A Re_Hf center in monoclinic hafnia (net magnetization 1 μB (q = +2), 2 μB (q = +1)) was studied in DD-r²SCAN (remark: such values missed their lab check), where its emission bandwidth at 0 K for electron capture by a center of charge +2 equals 0.55 eV.

Ca on Si's site in 4H-SiC (P63mc) (on the quasi-cubic site of Si, net spin 1 μB at charge -1 and 0 μB at charge -2) was studied in HISS (remark: such values missed their lab check), where its emission bandwidth at 0 K for electron capture by a center of charge -1 equals 0.43 eV and its FWHM at 0 K of the luminescence from hole capture by a centre of charge -2 equals 0.41 eV.

An Ag_Si center in c-silicon (net magnetization 1 μB (q = 0), 2 μB (q = -1)) was studied in DD-r²SCAN (remark: the spin is unsure; such values missed their lab check), where its emission bandwidth at 0 K for electron capture by a center of charge 0 equals 0.06 eV and its FWHM at 0 K of the luminescence from hole capture by a centre of charge -1 equals 0.07 eV.

Within r2SCAN meta-GGA, Cr on Ga's site in wurtzite GaN (P63mc) (net spin 3 μB at charge 0 and 4 μB at charge -1) (remark: one charge would lose its carrier to a band; such values missed their lab check) is found to have a FWHM at 0 K of the luminescence from hole capture by a centre of charge -1 of 0.45 eV.

The (V_O + S_O) complex in low quartz (silicon dioxide) (total magnetization (μB): 1 for q = +1, 0 for q = 0, metastable minimum for q = +1) was studied in HSE06 hybrid DFT (remark: one charge is never the lowest (negative U); such values missed their lab check), where its emission bandwidth at 0 K for electron capture by a center of charge +1 equals 0.64 eV.

A Si_i center in beta-silicon nitride (net magnetization 0 μB (q = +2), 1 μB (q = +1)) was studied in HISS (remark: such values missed their lab check), where its emission bandwidth at 0 K for electron capture by a center of charge +2 equals 0.48 eV and its FWHM at 0 K of the luminescence from hole capture by a centre of charge +1 equals 0.43 eV.